DFT-r2SCAN run on C at the Σ13 (510) symmetric tilt grain boundary about [001] in fcc Cu, site of lowest segregation energy, one solute atom per 0.98 nm² finished: solute-to-nearest-Cu distance for the C solute = 1.96 angstrom, net Bader charge of the C solute = -1.04 e, C solute Voronoi volume = 7.8 Å³
DFT-HSE06 run on α-quartz SiO2 [P3221], C on Si's site, charge -1, spin 1/2, about C1 symmetry, nucleus: O with 1 C at 1.36 Å and 1 Si at 1.63 Å, 1.36 Å from the atom with the most spin, the higher in isotropic coupling's size of 2 such (remark: this charge is never the stable one) finished: ¹⁷O Fermi contact term = -6.27 MHz, anisotropic ¹⁷O hyperfine coupling constant b (A∥ = a + 2b) = -16.8 MHz, ¹⁷O quadrupolar coupling constant CQ = -9.13 MHz, nuclear quadrupole coupling asymmetry η = 0.46, Voronoi spin population of the atom = 0.087 electrons, l = 0 projected spin population in the atom's PAW sphere = 0.001 electrons
DFT-r2SCAN run on reduced-density amorphous InGaZnO4 (ρ = 5.24 g cm⁻³), O atom (neighbours Ga at 1.81 Å (which has 4 O), Ga at 1.89 Å (4 O), In at 2.18 Å (6 O); 2.69 Å from the defect) at an O vacancy (charge +1; the missing O was bonded to 2 Ga and 1 Zn; nearest metals Ga at 1.8 Å, Ga at 1.8 Å, Zn at 2.2 Å, Ga at 3.2 Å and In at 3.4 Å) (remark: not checked against measurements; a learned potential made the glass; this form is never the stable one in HSE06) finished: ¹⁷O a_iso = -51.7 MHz, smallest-magnitude principal value of the ¹⁷O hyperfine tensor = -39.9 MHz, principal value of A(¹⁷O) with the second-largest magnitude = -40.0 MHz, largest-magnitude principal value of the ¹⁷O hyperfine tensor = -75.1 MHz
rev-vdW-DF2 run on reaction Ru(Me-amd)2(CO)2* → Ru(Me-amd)2(CO)* + CO* on Ru(0001) precovered with 10.1 H per nm², 1.59 nm² cell, Me-amd: N,N'-dimethylacetamidinate (remark: this method missed its lab check on clean surfaces' barriers; the search may have missed a lower arrangement of the layer) finished: Ea from the adsorbed reactant = 0.29 eV
DFT-HSE06 run on near-interface oxygen vacancy in a-HfO2/a-InGa3Zn2O8, layer: amorphous HfO2, distance from interface 2: 2.0 Å, bonded atoms: 3 Hf (remark: one site in one model; one charge is only metastable; a charge may be bound only by the small cell; this method missed its lab check) finished: vertical transition level relative to the a-InGa3Zn2O8 valence band maximum, q = 0 → +1 = 2.96 eV, Franck-Condon relaxation energy in charge state +1 after the vertical transition from 0 = 0.88 eV, configuration-coordinate difference ΔQ between the +1 and 0 charge states = 6.2 amu^½ Å
harmonic transition-state theory on r2SCAN+rVV10//rev-vdW-DF2 run on the reaction SiH3OC(CH3)(CHC(CH3)(O))* → acac* + SiH3* on Mo(111), acac: acetylacetonate (remark: the same calculation in rev-vdW-DF2 missed its lab check on barriers; a lower, chelated state may have been missed; it probably has a faster way to split; only an estimate, as no saddle converged) finished: log10 of the forward rate constant in s⁻¹ at 200 °C = 11.7, log10 of the forward rate constant in s⁻¹ at 300 °C = 11.9, log10 of the forward rate constant in s⁻¹ at 400 °C = 12.0
PBEsol ΔSCF on r2SCAN+rVV10 geometries run on AlN(10-10) with one NH2 adsorbed at each top-layer Al site and one H at each top-layer N site, C atom (in C9H24HfN3; bonded to 3 H and C; one of 3 alike) of the adsorbed product of the step N-H* + Hf(NEtMe)4 → N-Hf(NEtMe)3* + HNEtMe, θ = 1.08 nm⁻² (remark: not checked against measurements; the product may have lower forms) finished: C 1s binding energy shift relative to C bonded to 3 H and one C in gas-phase Hf(NEtMe)4 = -1.56 eV
ωB97M-V//ωB97X-D3(BJ) run on gas-phase dissociation Rh(MeCp)(CO)⁻ → Rh(CO)⁻ + MeCp (remark: not checked against measurements) finished: dissociation energy (T = 0 K) = 3.34 eV
r2SCAN ΔSCF run on β-silicon nitride, C_N–C_Si center, charge +3, on the N site with 3 Si at 1.73 to 1.74 Å, atom: N with 1 C at 1.32 Å and 2 Si at 1.78 to 1.95 Å, 1.3 Å from the defect (remark: such values missed their lab check; less sure, as charge may have moved towards the hole) finished: N 1s binding energy shift with respect to the corresponding site in the pristine bulk = 3.42 eV, ΔEB(N 1s) relative to the perfect-crystal N site average = 3.53 eV, final-state relaxation contribution to the N 1s BE shift from the perfect-lattice value at the same site = -0.64 eV
ωB97M-V//ωB97X-D3(BJ) run on gaseous ZnClI, name: chloroiodozinc (remark: not checked against measurements) finished: adiabatic ionization energy = 9.91 eV, EA_adiab = 1.22 eV
r2SCAN+rVV10 run on Ce-substituted Pca2₁ Hf0.5Zr0.5O2, 6.25% of cation sites, ε = 0% (biaxial), (001) film, Hf15Zr15Ce2O64 SQS supercell, uniform P reversal, oxygen moving across the cation planes via a Pbcm structure finished: mean distance moved by the anions relative to the cations = 0.714 angstrom, average effective charge carried by an anion during switching = -2.04 e
r2SCAN+rVV10 run on coherent epitaxial Ta film on Zr(0001), 3-layer film (remark: the slab's magnetism may be an artefact) finished: work function = 4.41 eV, closest film–substrate contact to Zr, first film layer = 2.92 angstrom, absolute Hirshfeld spin moment per atom of the top layer = 0.76 μB, d-band center (εd) of the topmost layer relative to EF = 1.16 eV
transition-state theory on r2SCAN+rVV10 run on OH-terminated amorphous Al2O3 (7.2 OH nm⁻²), reaction O-H* + MoO2Cl2 → O-MoO2Cl* + HCl at a full inhibitor layer of methanethiol (bound by MeSH + OH* → CH3S* + H2O; 4.5 per nm²), lateral cell area 1.11 nm², under 10 Pa of gas (remark: not checked against measurements; one patch of a glass that a learned potential made; the slab has a lower form; with estimated vibrations) finished: log10 of the first-order pre-exponential factor for reaction of the adsorbed species in s⁻¹ at 400 °C = 13.2, log10 k_fwd (k_fwd in s⁻¹, adsorbed reactant) at 400 °C = 2.7
transition-state theory on optB88-vdW//r2SCAN+rVV10 run on bare W(110) slab, reaction HfCl4 → HfCl3* + Cl* at a full inhibitor layer of CF3COOH (bound by CF3COOH → C2OF3* + O* + ½ H2; 3.4 per nm²), lateral cell area 1.48 nm², under 10 Pa of gas (remark: not checked against measurements; from a constrained structure, not a true saddle; with estimated vibrations) finished: Arrhenius activation energy of the reaction from the adsorbed state at 250 °C = 0.10 eV, log10 k_fwd (k_fwd in s⁻¹, adsorbed reactant) at 250 °C = 12.1, base-10 logarithm of the reverse rate coefficient in s⁻¹ at 250 °C = 8.3, log10(forward TOF / s⁻¹) at 250 °C, without the back reaction = 4.1
RPBE//rev-vdW-DF2 run on BN on Al/Sc-terminated Al3Sc(111) (remark: the same calculation in rev-vdW-DF2 missed its lab check) finished: ΔEf (vs. BH3(g), NH3(g), H2(g)) = -0.45 eV
ωB97M-V//ωB97X-D3(BJ) run on removal of one oxygen atom from an isolated GaO(OH) molecule to leave Ga(OH) (remark: not checked against measurements) finished: dissociation energy at 0 K = 3.03 eV